Calculated properties

| crystal | symmetry | theory | result |
|---|---|---|---|
| cubic ZrAuAl | F-43m | N12 | volume 20 Å³/atom |
| monoclinic RbO2F2 | C2/m | DFT (PBEsol) | average DOS within approximately ±0.2 eV of the Fermi level 0.859 states/eV per atom |